First-principles data

We ran r2SCAN on FeBe4Ge [F-43m] and found that its formation energy is 0.01 eV atom⁻¹. We ran TM on PbCaC2O6 [R-3] and found that its formation energy is -1.87 eV atom⁻¹.